{"formula": "ordered PbHf₀.₅Ti₀.₅O₃", "sg": "P4/mmm", "xc": "PBE", "remark": "doubtful", "average electron effective mass [m_0]": 0.78}
{"formula": "ordered W₀.₅Mo₀.₅SeTe", "sg": "P3m1", "case": "+2.25% biaxial strain parallel to (0001), zero out-of-plane strain", "xc": "r²SCAN", "remark": "doubtful", "average electron effective mass [m_0]": 0.85}
{"formula": "ordered PbZr₀.₅Hf₀.₅O₃", "sg": "P4mm", "xc": "RPBE", "average electron effective mass [m_0]": 0.33}
{"formula": "ZrCl₄", "sg": "P2/c", "case": "+0.75% [010]/[001] shear strain", "xc": "PBE+D3(BJ)", "remark": "doubtful", "average electron effective mass [m_0]": 3.12}
{"formula": "YInGaN3", "sg": "C2/m", "case": "at 6 GPa", "xc": "LAK", "average electron effective mass [m_0]": 0.18}
{"formula": "Li₆F₅Br", "sg": "P2/m", "case": "at 6 GPa", "xc": "PBE", "average electron effective mass [m_0]": 0.81}
{"formula": "ordered In₀.₇₅Ga₀.₂₅Se₀.₇₅S₀.₂₅", "sg": "P3m1", "case": "+1% biaxial strain parallel to (0001), zero out-of-plane strain", "xc": "PBE+D3(BJ)", "remark": "doubtful: the gap is so narrow that the bands may be inverted", "average electron effective mass [m_0]": 0.07}
{"formula": "AlGaO₃", "sg": "R3c", "case": "+0.5% axial strain in the [0001] direction", "xc": "LDA", "average electron effective mass [m_0]": 0.35}